First-principles data

## tetragonal AuCaGa3 in I4mm
PBEsol results
remark: without LO-TO splitting
top zone-centre optical mode: 221 cm^-1

## GeSn4S7Se3 in P3m1, on the lattice of ZrSn4S7Se3
evGW0@PBEsol results
theoretical bandgap energy: 0.9 eV

## hexagonal GeO6PbTe in P-6c2
r2SCAN results
average electron effective mass: 0.41 m_e

## trigonal Hf2S2Se4V in P-3m1, uniaxial [0001] strain of -0.8%
rVV10 results
theoretical bandgap energy: 0.0 eV

## tetragonal Ag4Ca2Ga3Mg in P-4m2
PET-MAD-S 1.6 (machine-learned potential) results
incompressibility: 61 GPa

## V3Pt4 in I4/mmm
PBEsol results
theoretical bandgap energy: 0.0 eV

## rhombohedral Hg4Mg3Se2Te5 in R3m
PET-OMAD-S (machine-learned potential) results
VRH shear modulus G: 10.27 GPa
E_VRH: 28.35 GPa
elastic constant C11: 58.37 GPa
elastic constant C12: 33.23 GPa
elastic constant C13: 28.35 GPa
elastic constant C33: 60.05 GPa

## orthorhombic CPb2Sn in Ama2, +0.5% (001) biaxial strain
PBEsol results
V/N: 25 Å³/atom